DFT results

ordered Zr0.5Ti0.5GeO4 [Immm], at 5 GPa
functional: r2SCAN meta-GGA
remark: without LO-TO splitting
highest zone-center phonon frequency: 858 cm⁻¹

Cu1 Sb3 Zr2 [P-4m2]
functional: HSE06 hybrid DFT
remark: without LO-TO splitting
highest zone-center phonon frequency: 210 cm⁻¹